DFT results

According to LDA, monoclinic NbRh (No. 10) has a D(E) averaged from about 0.2 eV below to about 0.2 eV above EF of 1.023 states/eV per atom.
According to r²SCAN+rVV10, cubic CoCu4In (No. 216) (remark: doubtful: the cells may be in different spin or electronic states, so their differences needn't come from the stated change) has a degree of spin polarisation around EF of -60.73 % and a maximum local spin moment of 1.801 Bohr magnetons.
According to PBEsol, monoclinic CoPdNi2Si4 (No. 6) (biaxial ε∥ = +3%, (001) plane) has a D(E) averaged from about 0.2 eV below to about 0.2 eV above EF of 0.287 states/eV per atom, an E_strain of 19.15 meV per atom and a half-trace of the in-plane stress tensor (compression negative) of 8.079 GPa.
At the HSE06 level, hexagonal Ni2Ge (No. 194) (uniaxial strain ∥ [11-20]: +1.6%) shows a D(E) averaged from about 0.2 eV below to about 0.2 eV above EF of 0.362 states/eV per atom.
At the LDA level, trigonal CoRhAs2 (No. 164) (remark: doubtful: it includes the strain energy of another functional's geometry) shows a total-energy difference E − E_P21/m of 52.64 meV per atom.
At the PBEsol level, monoclinic HAlTeO5 (No. 15) shows a computed bandgap of 1.36 eV.
According to PBEsol, rhombohedral Co3Zn (No. 166) has a computed bandgap of 0.00 eV.
According to PBEsol, LaAlSiO5 (C2/c) has a median optical transition energy of 10.36 eV.
According to vdW-DF2, monoclinic Li3CrH6 (No. 12) has a magnetic moment of 0.30 Bohr magnetons per atom.
At the DD-PBE0 level, monoclinic GaAl2P3 (No. 9) (uniaxial strain ∥ [100]: +1%) shows a computed lowest direct band-gap energy E_dir of 2.552 eV.
According to HSE06, tetragonal RuNi2Ga (No. 123) (remark: doubtful: it includes the strain energy of another functional's geometry) has a heat of formation of -0.22 eV/atom.
According to r2SCAN, tetragonal Sc2FeIr (No. 123) has a magnetic moment of 0.40 Bohr magnetons per atom.